Simulation summary

## gaseous ZnEt(tBu), name: (tert-butyl)(ethyl)zinc
ωB97M-V without VV10//ωB97X-D3(BJ) results
remark: not checked against measurements
α_iso (static, electronic): 15.6 Å^3